First-principles data

formula; space group; case; experiment; functional; remark; result
Ga4GeSb2Te; #121; -; -; DD-r2SCANH with spin-orbit coupling; -; calculated band gap 0.66 eV
Zr4ScN4; #87; (310) slab; -; DFT-r2SCAN; on (310), N next to Zr, H to Sc and Zr; "barrier to splitting adsorbed NH3 in r2SCAN 0.79 eV; transition-state energy for splitting NH3 in r2SCAN -0.119 eV"
Ca3GeN3; R-3; -; -; DFT-HSE06; -; calculated band gap 1.22 eV
HfTi4N4; I4/m; (001) surface; -; DFT-r2SCAN; -; work function 2.80 eV
V2O5H3; #8; -; -; r2SCAN+U+rVV10; -; calculated band gap 1.36 eV
Ti5HfC4; #12; (110) slab; -; DFT-r2SCAN; -; surface energy 2.15 J/m2
CuPdS2; Pmna; (111) surface; -; DFT-r2SCAN; -; surface energy 0.67 J/m2
WSc6O12; #148; Sn substituting for Sc (SnSc); -; the study of a defect in HSE06 (with r2SCAN's lattice and size correction); -; "defect's acceptor level by HSE06, above the valence-band top 4.69 eV; defect's deepest level by HSE06, from the nearer band edge 1.00 eV; Sn's donor level below the conduction-band bottom, by HSE06 1.00 eV"
Mg3BO3F3; #176; -; -; r2SCAN+rVV10; -; bulk modulus 119 GPa
Sn5Ni5Nb4; #82; -; -; DFT-r2SCAN; -; formation energy -0.29 eV/atom
Nb3Te; Pm-3n; (110) surface; -; r2SCAN+rVV10; -; work function 3.98 eV
In2SrSe2S2; #66; -; -; DFT-HSE06; -; calculated band gap 2.92 eV
Sc3BiS6; #62; -; -; r2SCAN+rVV10; with spin-orbit coupling; energy above competing phases 41 meV/atom
Pd5Se8; #216; -; -; DFT-r2SCAN; -; magnetic moment 0.00 μB/atom
ZnMg4O5; #12; -; -; DFT-HSE06; -; calculated band gap 5.44 eV
sillenite-type Bi12GeO20; -; -; -; HSE06 with spin-orbit coupling where it matters, at 300 K; -; density-of-states mass of the electrons in HSE06 1.68 mₑ
TiYO3F; #12; -; -; DFT-r2SCAN; -; calculated band gap 3.97 eV
RbScS2; R-3m; -; -; r2SCAN+rVV10; -; formation energy -2.02 eV/atom
Cu2GeS3; Imm2; -; Cu2GeS3 (Cc): formation enthalpy -213.7 kJ/mol (298 K, EMF); DFT-r2SCAN; -; formation energy -0.41 eV/atom
Ir3LaGe2; #191; -; -; DFT-r2SCAN; -; energy of the cheapest swap of two unlike atoms 2.81 eV
AlZnNi3Ca; #10; -; -; DFT-r2SCAN; -; magnetic moment 0.00 μB/atom
Pa15LaN16; #229; -; -; DFT-r2SCAN; -; "density 13.03 g/cm³; energy above competing phases 18 meV/atom; cohesive energy 7.22 eV/atom; states at Fermi level 0.57 per eV per atom"
ReSc3O; #221; (110) slab; -; DFT-r2SCAN; -; work function 3.19 eV
YGa7B8F32; #121; -; -; DFT-r2SCAN; -; magnetic moment 0.00 μB/atom